DFT results

r²SCAN gives SrLaGe in Pnma a density of 4.87 g/cm³, an energy above competing phases of 107 meV/atom, a cohesive energy of 3.82 eV/atom and a states at Fermi level of 0.65 per eV per atom. r2SCAN predicts that AlSb, doped with 10^19.85 cm⁻³ Zn, grown at 700 °C with anion share 0.75 has a log10 of the holes per cm³ of 19.85, a log10 of the solubility per cm³ of 20.50 and a supersaturation of -0.328 eV. r2SCAN+rVV10 gives the (0001) surface of CdI2-type MgI2 in P-3m1 a surface energy of 0.10 J/m2. r²SCAN predicts that Al₄Ga₂Pt₃ in P-3m1 has a magnetic moment of 0.00 μB/atom. r²SCAN predicts that Ti₅N₄ in I4/mmm has a volume of 10.4 Å³/atom. r²SCAN predicts that Ir₂NdSi₂ in I4/mmm has a volume of 17.1 Å³/atom. PBEsol gives Ru: the Ru(0001) surface with 1 C, 1 Ru and 3 H added, structure 9cf69e an energy from the start of -0.03 eV. r2SCAN+U predicts that h-FeYO₃ in P6₃/mmc has a density of 5.07 g/cm³ and an energy above competing phases of 42 meV/atom. Experiment gives FeYO3 (perovskite, Pnma) a density of 5.667 g/cm³ (from unit-cell volume).